a-InGaZnO4 (cooling rate 270 K/ps), Zn atom (bonded to 3 O; to 4 O without the defect; 1.69 Å from the defect) at an O vacancy (charge 0; the missing O was bonded to 2 In and 1 Zn; nearest metals Zn at 1.7 Å, In at 1.9 Å, In at 2.4 Å, Zn at 2.9 Å and Zn at 3.1 Å)
functional: r²SCAN
remark: not checked against measurements; a learned potential made the glass; with the core hole its sign may differ
initial-state Zn 1s binding energy relative to the average for zinc in the defect-free film: 0.63 eV
defect-induced initial-state shift in the Zn 1s binding energy of the same atom: 0.75 eV

single Ru adatom on the Mo_0.75Sn_0.25 top layer of Mo(110)
functional: transition-state theory on PBEsol with r2SCAN+rVV10's prefactor
remark: not checked against measurements; the added element's arrangement is assumed
per-path rate constant for hopping in the lowest-barrier direction at 25 °C: 2.4e-10 s⁻¹
per-path rate constant for hopping in the lowest-barrier direction at 100 °C: 5.4e-06 s⁻¹
per-path rate constant for hopping in the lowest-barrier direction at 250 °C: 0.50 s⁻¹
per-path rate constant for hopping in the lowest-barrier direction at 400 °C: 280 s⁻¹

N-substituted 4H-SiC (P63mc, dopant concentration 7.6×10²⁰ cm⁻³, 1.56% of Si positions), ordered neutral k-site dopants, 4 C neighbors, undoped-host lattice (r2SCAN), site sym. m, w/o SOC
functional: HSE06 on r2SCAN geometries
remark: not checked against measurements; another form is close in energy, and other methods may prefer it; the valence band edge is ill-defined
calculated average position of the spin-majority impurity-derived gap band with respect to the valence band top: 0.88 eV
calculated lowest energy of the dopant-induced majority-spin band in the gap, referenced to the top of the valence band: 0.76 eV
calculated top of the spin-up (majority) in-gap impurity band, referenced to the valence band top: 0.98 eV
electron filling of the in-gap majority-spin dopant band: 100 %
fraction of the majority-spin in-gap impurity band localized on N: 34 %
combined contribution of the sites adjacent to the N dopant to the spin-majority defect band in the gap: 32 %

rutile palladium(IV) oxide
functional: rev-vdW-DF2
remark: not checked against measurements; counts from a falsely ferromagnetic state of an element; has imaginary modes; open d shells are described poorly without a U
heat of formation at 298 K from solid palladium and O2 gas at 1 bar, with harmonic phonons: -0.417 eV/atom

adsorbate-free m-HfO2(-111), reaction Hf(acnac)2* + Hacnac(g) → Hf(acnac)3* + H* (on O) (acnac = 4-iminopent-2-en-2-olate) at a top Hf atom (originally bonded to 6 O), surface unit cell of 1.31 nm²
functional: RPBE//r2SCAN+rVV10
remark: not checked against measurements; a state may be metastable; crowded by its periodic images; the last uptake includes an O atom's return to its site
reaction energy for uptake of the ligand: 1.16 eV

Si(100)-(2×1), with one H on each dimer atom, C atom (in C10H10Ni; bonded to H and 2 C, and to Si of the surface; one of 2 alike) of reacted NiCp2 (inserted into a surface Si-Si bond), coverage 0.85 per nm²
functional: r2SCAN ΔSCF on r2SCAN+rVV10 geometries
remark: its lab check passed, but had no case like this; other products may be lower
C 1s BE (vs. E_vac of the adsorbate-free surface, one-point calibration to experiment): 288.95 eV

an isolated pair of neutral Cr and Mn atoms, lowest electronic state found, relative to the separate atoms
functional: scalar-relativistic PBE0
remark: not checked against measurements
E_int at R = 1.8 Å: 1.360 eV
E_int at R = 2 Å: 0.399 eV
E_int at R = 2.2 Å: -0.155 eV

process e⁻ + Si(NH2)2 → Si(NH2) + NH2⁻ (dissociative attachment, gas phase)
functional: CCSD(T)//ωB97X-D3(BJ)
remark: not checked against measurements
E_th (thermochemical, 0 K): 3.53 eV

polar o-Hf0.5Zr0.5O2 with 3.12% of the cations replaced by Sr and 1.56% of the O sites left vacant as compensation, biaxially strained (-2%) (111) film, one Zr16Hf15SrO63 special quasi-random supercell, monodomain state, direction 1 the long axis and direction 3 the polar axis, with P measured from fluorite
functional: r2SCAN+rVV10
remark: not checked against measurements
piezoelectric modulus d33,f of a laterally clamped film along the surface normal: -4.08 pm/V

Cp adsorbates on NiSi2(111) with Si termination, 1.15 nm² surface supercell
functional: rev-vdW-DF2
remark: not checked against measurements
average formation energy per adsorbate at a coverage of 0.9 nm⁻², relative to gas-phase CH4 and H2: 5.19 eV
average formation energy per adsorbate at a coverage of 1.7 nm⁻², relative to gas-phase CH4 and H2: 5.27 eV
average formation energy per adsorbate at a coverage of 2.6 nm⁻², relative to gas-phase CH4 and H2: 5.41 eV
average formation energy per adsorbate at a coverage of 3.5 nm⁻², relative to gas-phase CH4 and H2: 5.49 eV
average formation energy per adsorbate at a coverage of 4.3 nm⁻², relative to gas-phase CH4 and H2: 5.69 eV
average formation energy per adsorbate at a coverage of 5.2 nm⁻², relative to gas-phase CH4 and H2: 5.79 eV

wurtzite gallium mononitride, boron substitutional on gallium (BGa), charge +1, spin 1/2, about C3v symmetry, nucleus: N with 3 Ga at 1.93 Å, with the most spin
functional: HSE
a_iso(¹⁴N): 31.5 MHz
b(¹⁴N) in A∥ = a + 2b: 37.5 MHz
¹⁴N NQCC: 4.55 MHz
nuclear quadrupole coupling asymmetry η: 0.00
spin density integrated over the atom's Voronoi cell: 0.817 electrons
PAW-sphere s spin population of the atom: 0.022 electrons

Σ39 (752)[-111] symmetric tilt grain boundary in fcc Rh
functional: r²SCAN
nearest-neighbour Rh–Rh spacing (minimum): 2.46 Å

baddeleyite (zirconium(IV) oxide), sodium substitutional on zirconium (NaZr), best-case growth conditions for incorporation, μ_Na = -2.26 eV and μ_Zr = -9.04 eV with the elemental standard states as zero
functional: r2SCAN with HSE06 band edges
remark: not checked against measurements
defect formation energy ΔH_D,q (q = -1, E_F = E_V): 5.91 eV

H_i defect in amorphous In-Ga oxide, cation ratio In:Ga = 1:2, Fermi level at the conduction band edge, relative to ½H2
functional: HSE
remark: a learned potential made the glass; not checked against measurements; some of its traps are shallow in r2SCAN, and may ionise in a larger cell
standard deviation of the site-dependent formation energy for the charge state q = -1: 0.40 eV

interstitial F atom beneath the Mo3Si(110) surface with Si termination, F areal density 1.5 nm⁻², energetically preferred site between 2.15 and 4.3 Å deep
functional: rev-vdW-DF2
maximum host-atom displacement: 0.55 Å
host-lattice strain energy: 2.04 eV

iPrOH adsorbed on Ru(0001), with a full layer of H in fcc hollows, molecularly adsorbed at 0.99 per nm²
functional: r2SCAN+rVV10
surface deformation energy: 0.02 eV
deformation energy of the adsorbate: 0.00 eV
interaction energy of the deformed adsorbate and surface: -0.45 eV
dispersion component of the adsorption energy from the nonlocal correlation functional: -0.30 eV